Calculated properties

1. hexagonal tungsten carbide, averaged over orientations, single crystal with fully diffuse surfaces: RPBE + a Boltzmann size-effect model (remark: not checked against measurements; its bulk resistivity comes from a calculation that missed its lab check) resistivity at 295 K for a film thickness of 5 nm 38.2 uOhm cm, resistivity at 295 K for a film thickness of 10 nm 26.5 uOhm cm, resistivity at 295 K for a film thickness of 20 nm 19.9 uOhm cm, resistivity at 295 K for a film thickness of 50 nm 15.7 uOhm cm
2. Pd2In3 intermetallic in P-3m1, (0001) top surface, current in that plane and perpendicular to [11-20], single crystal with fully diffuse surfaces: r²SCAN + a Boltzmann size-effect model (remark: not checked against measurements; its bulk resistivity comes from a calculation that missed its lab check) resistivity at 295 K for a film thickness of 5 nm 17.4 uOhm cm, resistivity at 295 K for a film thickness of 10 nm 12.6 uOhm cm, resistivity at 295 K for a film thickness of 20 nm 10.0 uOhm cm
3. Cd3In intermetallic in Pm-3m, (001) top surface, current along [100], single crystal with fully diffuse surfaces: PBEsol + a Boltzmann size-effect model (remark: not checked against measurements; its bulk resistivity comes from a calculation that missed its lab check; the lattice has imaginary phonons at 295 K in one or more functionals) resistivity at 295 K for a film thickness of 5 nm 16.2 uOhm cm, resistivity at 295 K for a film thickness of 10 nm 12.1 uOhm cm, resistivity at 295 K for a film thickness of 20 nm 9.87 uOhm cm
4. Ni5Al3 intermetallic in Cmmm, (011) top surface, current in that plane and perpendicular to [100], single crystal with fully diffuse surfaces, with the a axis shorter than b: r²SCAN + a Boltzmann size-effect model (remark: not checked against measurements; its bulk resistivity comes from a calculation that missed its lab check) resistivity at 295 K for a film thickness of 5 nm 33.7 uOhm cm, resistivity at 295 K for a film thickness of 10 nm 25.7 uOhm cm, resistivity at 295 K for a film thickness of 20 nm 21.3 uOhm cm
5. ZrIr intermetallic in Cmcm, (111) top surface, current in that plane and perpendicular to [10-1], single crystal with fully diffuse surfaces: r²SCAN + a Boltzmann size-effect model (remark: not checked against measurements; its bulk resistivity comes from a calculation that missed its lab check) resistivity at 295 K for a film thickness of 5 nm 94.7 uOhm cm, resistivity at 295 K for a film thickness of 10 nm 70.0 uOhm cm, resistivity at 295 K for a film thickness of 20 nm 55.8 uOhm cm
6. CrB-type calcium monosilicide in Cmcm, (010) top surface, current in that plane and perpendicular to [001], single crystal with fully diffuse surfaces: r²SCAN + a Boltzmann size-effect model (remark: not checked against measurements; its bulk resistivity comes from a calculation that missed its lab check) resistivity at 295 K for a film thickness of 5 nm 55.9 uOhm cm, resistivity at 295 K for a film thickness of 10 nm 47.7 uOhm cm, resistivity at 295 K for a film thickness of 20 nm 43.5 uOhm cm
7. MgCu4In intermetallic in F-43m, (110) top surface, current in that plane and perpendicular to [1-10], single crystal with fully diffuse surfaces: r²SCAN + a Boltzmann size-effect model (remark: not checked against measurements; its bulk resistivity comes from a calculation that missed its lab check) resistivity at 295 K for a film thickness of 5 nm 20.2 uOhm cm, resistivity at 295 K for a film thickness of 10 nm 14.4 uOhm cm, resistivity at 295 K for a film thickness of 20 nm 11.4 uOhm cm
8. vanadium boride (V2B3) in Cmcm, (010) top surface, current in that plane and perpendicular to [001], single crystal with fully diffuse surfaces: r²SCAN + a Boltzmann size-effect model (remark: not checked against measurements; its bulk resistivity comes from a calculation that missed its lab check) resistivity at 295 K for a film thickness of 5 nm 20.4 uOhm cm, resistivity at 295 K for a film thickness of 10 nm 16.7 uOhm cm, resistivity at 295 K for a film thickness of 20 nm 14.7 uOhm cm
9. molybdenum boride (Mo3B2) in P4/mbm, (101) top surface, current along [010], single crystal with fully diffuse surfaces: r²SCAN + a Boltzmann size-effect model (remark: not checked against measurements; its bulk resistivity comes from a calculation that missed its lab check) resistivity at 295 K for a film thickness of 5 nm 26.8 uOhm cm, resistivity at 295 K for a film thickness of 10 nm 22.7 uOhm cm, resistivity at 295 K for a film thickness of 20 nm 20.7 uOhm cm
10. yttrium rhodium silicide (YRh2Si2) in I4/mmm, (110) top surface, current in that plane and perpendicular to [1-10], single crystal with fully diffuse surfaces: r²SCAN + a Boltzmann size-effect model (remark: not checked against measurements; its bulk resistivity comes from a calculation that missed its lab check) resistivity at 295 K for a film thickness of 5 nm 19.6 uOhm cm, resistivity at 295 K for a film thickness of 10 nm 15.9 uOhm cm, resistivity at 295 K for a film thickness of 20 nm 13.9 uOhm cm
11. PdAl in P213, (001) top surface, current in that plane and perpendicular to [100], single crystal with fully diffuse surfaces: r²SCAN + a Boltzmann size-effect model (remark: not checked against measurements; its bulk resistivity comes from a calculation that missed its lab check; leaves out conduction by topological surface states) resistivity at 295 K for a film thickness of 5 nm 31.3 uOhm cm, resistivity at 295 K for a film thickness of 10 nm 23.3 uOhm cm, resistivity at 295 K for a film thickness of 20 nm 18.4 uOhm cm
12. A15 Mo3Ge, (110) top surface, current along [001], single crystal with fully diffuse surfaces: r²SCAN + a Boltzmann size-effect model (remark: not checked against measurements; its bulk resistivity comes from a calculation that missed its lab check) resistivity at 295 K for a film thickness of 5 nm 24.4 uOhm cm, resistivity at 295 K for a film thickness of 10 nm 19.7 uOhm cm, resistivity at 295 K for a film thickness of 20 nm 17.3 uOhm cm
13. LaPd intermetallic in Cmcm, (001) top surface, current in that plane and perpendicular to [100], single crystal with fully diffuse surfaces: r²SCAN + a Boltzmann size-effect model (remark: not checked against measurements; its bulk resistivity comes from a calculation that missed its lab check) resistivity at 295 K for a film thickness of 5 nm 54.0 uOhm cm, resistivity at 295 K for a film thickness of 10 nm 41.8 uOhm cm, resistivity at 295 K for a film thickness of 20 nm 35.7 uOhm cm
14. Cu2Sb (dicopper antimonide) in P4/nmm, (001) top surface, current along [100], single crystal with fully diffuse surfaces: r²SCAN + a Boltzmann size-effect model (remark: not checked against measurements; its bulk resistivity comes from a calculation that missed its lab check) resistivity at 295 K for a film thickness of 5 nm 16.5 uOhm cm, resistivity at 295 K for a film thickness of 10 nm 12.9 uOhm cm, resistivity at 295 K for a film thickness of 20 nm 10.8 uOhm cm
15. theta-TaN in P-6m2, (0001) top surface, current along [11-20], single crystal with fully diffuse surfaces: r²SCAN + a Boltzmann size-effect model (remark: not checked against measurements; its bulk resistivity comes from a calculation that missed its lab check) resistivity at 295 K for a film thickness of 5 nm 152 uOhm cm, resistivity at 295 K for a film thickness of 10 nm 99.7 uOhm cm, resistivity at 295 K for a film thickness of 20 nm 68.4 uOhm cm
16. C54 titanium digermanide in Fddd, (110) top surface, current along [1-10], single crystal with fully diffuse surfaces, with a the shortest axis and c the longest: r²SCAN + a Boltzmann size-effect model (remark: not checked against measurements; its bulk resistivity comes from a calculation that missed its lab check) resistivity at 295 K for a film thickness of 5 nm 28.6 uOhm cm, resistivity at 295 K for a film thickness of 10 nm 21.6 uOhm cm, resistivity at 295 K for a film thickness of 20 nm 17.9 uOhm cm
17. L12 TiRh3, (001) top surface, current along [100], single crystal with fully diffuse surfaces: r²SCAN + a Boltzmann size-effect model (remark: not checked against measurements; its bulk resistivity comes from a calculation that missed its lab check) resistivity at 295 K for a film thickness of 5 nm 19.0 uOhm cm, resistivity at 295 K for a film thickness of 10 nm 15.5 uOhm cm, resistivity at 295 K for a film thickness of 20 nm 13.7 uOhm cm
18. magnesium nickel phosphide (Mg2Ni3P) in R-3m, (10-11) top surface, current in that plane and perpendicular to [01-1-1], single crystal with fully diffuse surfaces: r²SCAN + a Boltzmann size-effect model (remark: not checked against measurements; its bulk resistivity comes from a calculation that missed its lab check) resistivity at 295 K for a film thickness of 5 nm 31.6 uOhm cm, resistivity at 295 K for a film thickness of 10 nm 26.6 uOhm cm, resistivity at 295 K for a film thickness of 20 nm 23.9 uOhm cm
19. MoP (molybdenum phosphide) in P-6m2, (0001) top surface, current in that plane and perpendicular to [11-20], single crystal with fully diffuse surfaces: r²SCAN + a Boltzmann size-effect model (remark: not checked against measurements; its bulk resistivity comes from a calculation that missed its lab check) resistivity at 295 K for a film thickness of 5 nm 24.1 uOhm cm, resistivity at 295 K for a film thickness of 10 nm 18.3 uOhm cm, resistivity at 295 K for a film thickness of 20 nm 15.2 uOhm cm
20. Hf2Si in I4/mcm, (100) top surface, current in that plane and perpendicular to [001], single crystal with fully diffuse surfaces: r²SCAN + a Boltzmann size-effect model (remark: not checked against measurements; its bulk resistivity comes from a calculation that missed its lab check) resistivity at 295 K for a film thickness of 5 nm 65.1 uOhm cm, resistivity at 295 K for a film thickness of 10 nm 50.8 uOhm cm, resistivity at 295 K for a film thickness of 20 nm 42.5 uOhm cm
21. strontium copper silicide (SrCu2Si2) in I4/mmm, averaged over orientations, single crystal with fully diffuse surfaces: PBEsol + a Boltzmann size-effect model (remark: not checked against measurements; its bulk resistivity comes from a calculation that missed its lab check) resistivity at 295 K for a film thickness of 5 nm 21.2 uOhm cm, resistivity at 295 K for a film thickness of 10 nm 15.7 uOhm cm, resistivity at 295 K for a film thickness of 20 nm 12.7 uOhm cm, resistivity at 295 K for a film thickness of 50 nm 10.8 uOhm cm
22. HfRh3 in Pm-3m, averaged over orientations, single crystal with fully diffuse surfaces: PBEsol + a Boltzmann size-effect model (remark: not checked against measurements; its bulk resistivity comes from a calculation that missed its lab check) resistivity at 295 K for a film thickness of 5 nm 18.5 uOhm cm, resistivity at 295 K for a film thickness of 10 nm 14.8 uOhm cm, resistivity at 295 K for a film thickness of 20 nm 12.9 uOhm cm, resistivity at 295 K for a film thickness of 50 nm 11.8 uOhm cm
23. palladium boride (Pd2B) in Pnnm, (010) top surface, current along [001], single crystal with fully diffuse surfaces: r²SCAN + a Boltzmann size-effect model (remark: not checked against measurements; its bulk resistivity comes from a calculation that missed its lab check) resistivity at 295 K for a film thickness of 5 nm 65.6 uOhm cm, resistivity at 295 K for a film thickness of 10 nm 43.9 uOhm cm, resistivity at 295 K for a film thickness of 20 nm 32.5 uOhm cm
24. D022 VNi3 in I4/mmm, (111) top surface, current in that plane and perpendicular to [1-10], single crystal with fully diffuse surfaces: r²SCAN + a Boltzmann size-effect model (remark: not checked against measurements; its bulk resistivity comes from a calculation that missed its lab check) resistivity at 295 K for a film thickness of 5 nm 23.7 uOhm cm, resistivity at 295 K for a film thickness of 10 nm 18.1 uOhm cm, resistivity at 295 K for a film thickness of 20 nm 15.2 uOhm cm
25. D022 NbPd3, averaged over orientations, single crystal with fully diffuse surfaces: r²SCAN + a Boltzmann size-effect model (remark: not checked against measurements; its bulk resistivity comes from a calculation that missed its lab check) resistivity at 295 K for a film thickness of 5 nm 28.7 uOhm cm, resistivity at 295 K for a film thickness of 10 nm 21.6 uOhm cm, resistivity at 295 K for a film thickness of 20 nm 17.7 uOhm cm, resistivity at 295 K for a film thickness of 50 nm 15.3 uOhm cm
26. B2 osmium monosilicide, (111) top surface, current in that plane and perpendicular to [10-1], single crystal with fully diffuse surfaces: r²SCAN + a Boltzmann size-effect model (remark: not checked against measurements; its bulk resistivity comes from a calculation that missed its lab check) resistivity at 295 K for a film thickness of 5 nm 22.5 uOhm cm, resistivity at 295 K for a film thickness of 10 nm 14.5 uOhm cm, resistivity at 295 K for a film thickness of 20 nm 9.92 uOhm cm
27. γ-titanium aluminide in P4/mmm, (101) top surface, current in that plane and perpendicular to [010], single crystal with fully diffuse surfaces: r²SCAN + a Boltzmann size-effect model (remark: not checked against measurements; its bulk resistivity comes from a calculation that missed its lab check) resistivity at 295 K for a film thickness of 5 nm 33.9 uOhm cm, resistivity at 295 K for a film thickness of 10 nm 27.3 uOhm cm, resistivity at 295 K for a film thickness of 20 nm 23.9 uOhm cm
28. WRh3 intermetallic in P63/mmc, (11-20) top surface, current in that plane and perpendicular to [0001], single crystal with fully diffuse surfaces: r²SCAN + a Boltzmann size-effect model (remark: not checked against measurements; its bulk resistivity comes from a calculation that missed its lab check) resistivity at 295 K for a film thickness of 5 nm 35.6 uOhm cm, resistivity at 295 K for a film thickness of 10 nm 29.6 uOhm cm, resistivity at 295 K for a film thickness of 20 nm 26.2 uOhm cm
29. filled Re3B-type V3PN, (011) top surface, current in that plane and perpendicular to [100], single crystal with fully diffuse surfaces: r²SCAN + a Boltzmann size-effect model (remark: not checked against measurements; its bulk resistivity comes from a calculation that missed its lab check; the mean free path is too short for Boltzmann transport to be reliable) resistivity at 295 K for a film thickness of 5 nm 93.7 uOhm cm, resistivity at 295 K for a film thickness of 10 nm 85.6 uOhm cm, resistivity at 295 K for a film thickness of 20 nm 81.9 uOhm cm
30. AuAl intermetallic in P21/m, (001) top surface, current in that plane and perpendicular to [010], single crystal with fully diffuse surfaces: r²SCAN + a Boltzmann size-effect model (remark: not checked against measurements; its bulk resistivity comes from a calculation that missed its lab check) resistivity at 295 K for a film thickness of 5 nm 30.8 uOhm cm, resistivity at 295 K for a film thickness of 10 nm 25.0 uOhm cm, resistivity at 295 K for a film thickness of 20 nm 21.8 uOhm cm
31. scandium nickel silicide (ScNi2Si2) in I4/mmm, (101) top surface, current in that plane and perpendicular to [010], single crystal with fully diffuse surfaces: r²SCAN + a Boltzmann size-effect model (remark: not checked against measurements; its bulk resistivity comes from a calculation that missed its lab check) resistivity at 295 K for a film thickness of 5 nm 18.6 uOhm cm, resistivity at 295 K for a film thickness of 10 nm 15.4 uOhm cm, resistivity at 295 K for a film thickness of 20 nm 13.7 uOhm cm
32. rock-salt SnP in Fm-3m, (001) top surface, current in that plane and perpendicular to [110], single crystal with fully diffuse surfaces: r²SCAN + a Boltzmann size-effect model (remark: not checked against measurements; its bulk resistivity comes from a calculation that missed its lab check) resistivity at 295 K for a film thickness of 5 nm 13.7 uOhm cm, resistivity at 295 K for a film thickness of 10 nm 11.5 uOhm cm, resistivity at 295 K for a film thickness of 20 nm 10.3 uOhm cm